Computed values

## Mo(110), with half a layer of O in threefold hollows (2×1), one impact of a neutral 25 eV Ar atom, incident along the normal, aimed at a point 0.1 Å from the highest Mo atom, on a line that passes 1.77 Å from O 1.1 Å above the top and 1.78 Å from O 1.1 Å above the top, slab at 0 K, depths below the host's highest atom, negative above it
r2SCAN molecular dynamics results
remark: one trajectory, not a mean
depth of the projectile (at 1.2 fs): -4.19 Å
depth of the projectile (at 7.1 fs): -3.54 Å
depth of the projectile (at 13 fs): -2.89 Å
depth of the projectile (at 19.1 fs): -2.24 Å
depth of the projectile (at 27.8 fs): -1.53 Å
depth of the projectile (at 29.3 fs): -1.47 Å

## amorphous SiO2 with 4.1 OH per nm², reaction [C2H3O2]* + HfCp(NMe2)3 → NMe2* + [C2H3O2]Hf(C5H5)(NMe2)2 (HfCp(NMe2)3 = (cyclopentadienyl)tris(dimethylamido)hafnium) at a full inhibitor layer of acetic acid (bound by AcOH + OH* → C2H3O2* + H2O; 3.4 per nm²), 1.45 nm² cell
r2SCAN+rVV10 results
remark: not checked against measurements; an unconfirmed saddle; one patch of a glass that a learned potential made; the slab has a lower form
transition-state energy (relative to the separated reactants): 0.13 eV
activation barrier (from the adsorbed state): 0.92 eV

## gas-phase DEA reaction FeI2(CO)3 + e⁻ → FeI(CO)3⁻ + I
B2GP-PLYP-D3(BJ)//ωB97X-D3(BJ) results
remark: not checked against measurements; a ground state's spin is unsure; spin-contaminated
thermochemical threshold energy at 0 K: -1.22 eV

## amorphous Si3N4 with 4.3 NH2 and 4.3 NH per nm², reaction [C5H9O2]* + HfCp(NMe2)3 → NMe2* + [C5H9O2]Hf(C5H5)(NMe2)2 (HfCp(NMe2)3 = (cyclopentadienyl)tris(dimethylamido)hafnium) at a full inhibitor layer of pivalic acid (bound by tBuCOOH + NH2* → C5H9O2* + NH3; 3.4 per nm²), 1.16 nm² cell
ωB97M-V//r2SCAN+rVV10 results
remark: not checked against measurements; from a constrained structure, not a true saddle; its edge-sharing tetrahedra may be unusually reactive; one patch of a glass that a learned potential made; other bonds change too; the slab has a lower form
transition-state energy (relative to the separated reactants): 5.68 eV
activation barrier (from the adsorbed state): 6.55 eV

## monoclinic Hf0.5Zr0.5O2 of space group P21/c doped with La (12.5% of cation sites) and Si (6.25% of cation sites), compensated by vacancies on 3.12% of O sites, stress-free, one quasi-random Hf13Zr13La4Si2O62 cell
r2SCAN results
remark: not checked against measurements
shortest edge of the pseudocubic cell: 5.220 Å
middle edge of the pseudocubic cell: 5.254 Å
longest edge of the pseudocubic cell: 5.360 Å

## loss of one H atom from adsorbed CNH2 to the surface, forming CNH* and H*, on Al-terminated Al3Ti(110)
optB88-vdW//rev-vdW-DF2 results
remark: the same calculation in rev-vdW-DF2 missed its lab check
activation barrier from the adsorbed reactant: 1.23 eV

## gas-phase dissociative ionization e⁻ + SiH2(SiMe3) → SiH(SiMe3)⁺ + H + 2 e⁻
r2SCAN-D4//ωB97X-D3(BJ) results
remark: not checked against measurements
thermochemical threshold energy at 0 K: 10.49 eV

## α-aluminium oxide, iron substituting for aluminum, charge +2, spin 3/2, about C3 symmetry, nucleus: Al with 6 O at 1.82 to 2.03 Å, 2.84 Å from the atom with the most spin, mean of 3 alike
HSE06 results
remark: the isotropic part lacks core polarization
isotropic ²⁷Al hyperfine coupling a: 3.44 MHz
axial ²⁷Al hyperfine coupling b (A∥ = a + 2b): 1.11 MHz

## Si-O bond breaking by liquid water in a cluster model of HSQ (SiH2(OSiH3)-OSiH3), 3 further explicit waters, in pure water, associative path
LC-ωPBE-D3(BJ)/SMD//B3LYP-D4 results
remark: this method missed its lab check
Gibbs energy of the reactant complex relative to the separated reactants (25 °C): 26.5 kJ/mol
Gibbs energy of the first intermediate relative to the separated reactants (adduct, 25 °C): 48.8 kJ/mol
Gibbs energy of the second transition state relative to the separated reactants (H transfer, 25 °C): 72.9 kJ/mol
Gibbs energy of the second intermediate relative to the separated reactants (adduct, 25 °C): 73.3 kJ/mol
Gibbs energy of the product complex relative to the separated reactants (25 °C): 29.9 kJ/mol

## orthorhombic (Pca2_1) Hf0.5Zr0.5O2(001) ferroelectric capacitor with N-terminated MoN(0001) electrodes at zero bias, 8 cation planes thick, ordered alloy, NiAs-type MoN strained to fit the film, abrupt single-domain model, polarization counted from cubic fluorite, at the interface that the polarization points toward
r2SCAN+rVV10 results
remark: not checked against measurements; the electrode is strained by up to 8.1%; an electrode reconstructed
areal density of contacts from the film's Hf to the electrode's N: 11.4 per nm²
shortest length of contacts from the film's Hf to the electrode's N: 2.20 Å
mean length of contacts from the film's Hf to the electrode's N: 2.46 Å
areal density of contacts from the film's Hf to the electrode's Mo: 7.6 per nm²
shortest length of contacts from the film's Hf to the electrode's Mo: 3.16 Å
mean length of contacts from the film's Hf to the electrode's Mo: 3.53 Å

## bare Si(100), with buckled dimers (p(2×2)), N atom (bonded to 2 C and Zr, and to Si of the surface; one of 2 alike) of intact adsorbed ZrCp(NMe2)3, coverage 0.85 per nm²
HSE06 ΔSCF on r2SCAN+rVV10 geometries results
remark: its lab check passed, but had no case like this; partly dissociated, with a bond stretched by over 18%
core-level N 1s binding energy (from the vacuum level of the adsorbate-free surface, calibrated to one measured line): 404.40 eV

## reaction Co(PF3)* → Co* + PF3* on Co/Si-terminated CoSi(100) precovered with 15.4 Si per nm², 1.17 nm² cell
r2SCAN+rVV10//rev-vdW-DF2 results
remark: the same calculation in rev-vdW-DF2 missed its lab check on clean surfaces' barriers; the surface itself rearranges; the layer rearranges into a higher form than its reference, and a lower one may exist; the barrier may be too high, as the path starts above the reactants' lowest state; the slab's lower magnetic state isn't used
activation barrier from the adsorbed reactant: 1.08 eV
reverse activation barrier from the separately adsorbed products: 0.50 eV

## 2H-tungsten(IV) selenide, silver substituting for tungsten
r2SCAN+rVV10 with HSE06 band edges results
remark: a lower state may be missing
zero phonon line (electron capture at charge 0): 0.81 eV
relaxation energy (electron capture at charge 0): 0.08 eV
emission width at 300 K (electron capture at charge 0): 0.15 eV

## GaAs (gallium(III) arsenide) (space group F-43m), Ga on As's site at the Ga core of the 30° Shockley partial, Burgers vector 1/6⟨112⟩, line along ⟨110⟩, glide plane (111), core structure: glide set, with its core atoms paired along the line, one defect per 16.0 Å of line
HSE06 on r2SCAN geometries results
remark: the same calculation in r2SCAN missed its lab check in Si
binding energy to the dislocation (positive if they attract, Fermi level 0.42 eV above the valence band): 1.13 eV
binding energy to the dislocation (positive if they attract, Fermi level 1.27 eV above the valence band): 0.24 eV

## third transition state in the aqueous cleavage of the Y-O bond of YF2(H2O)-OY(OH)2(H2O) (a cluster model of Y2O3) by F⁻, 3 further explicit waters, etchant at 1 mol/L, a path on which the metal first binds the new group; at this point: Y-O breaks
B3LYP-D4/C-PCM results
Y-O distance (bond to the leaving group): 2.995 Å
magnitude of the imaginary frequency: 114 cm-1

## gas-phase dissociative ionization e⁻ + TiF4(OMe2) → TiF3(OMe2) + F⁺ + 2 e⁻
PBE0-D3(BJ)//ωB97X-D3(BJ) results
remark: not checked against measurements
thermochemical threshold energy at 0 K: 22.75 eV